1. (100)-oriented SrMoNiP2 surface (I-4m2), 5.8 Å film: DFT-PBEsol WF 3.94 eV
2. (110)-oriented Ta2MoCo surface (P4/mmm), 4.5 Å film: DFT-r2SCAN WF 4.45 eV
3. (110)-oriented Ta2VFe surface (Fm-3m), 4.3 Å film: HISS (remark: doubtful) WF 4.64 eV
4. NiTe (R3m), 2D sheet, 3 layers: mBEEF WF 4.96 eV
5. PdAuAl4, (101)-oriented slab, about 14 Å thick ({111} on the underlying cubic axes), with Ga for the outermost Al: HISS WF 4.53 eV
6. (100)-oriented Ir8Pt surface (I4/mmm), 16.3 Å film: r2SCAN+rVV10 WF 5.02 eV
7. CaAuZn3 (I4mm), (100) surface, 6.1 Å film: DFT-HSE06 (remark: doubtful) WF 3.44 eV
8. (11-20)-oriented SrPdP surface (P6_3/mmc), 8.2 Å film: DFT-r2SCAN WF 3.52 eV